Simulation summary

| Crystal | Space group | Case | Method | Remark | Ground-state q<sub>Bader</sub>(Zn) [e] | Zn Bader charge variation ΔQ with respect to the perfect lattice [e] |
|---|---|---|---|---|---|---|
| wurtzite ZnO | P63mc | Na on Zn's site next to a vacancy of O, charge -1, atom: Zn with 3 O at 2.01 to 2.03 Å and 2 Zn at 2.72 to 2.73 Å, 1.7 Å from the defect | r2SCAN meta-GGA | the vacancy's electrons may be shared out unevenly | 0.86 | -0.41 |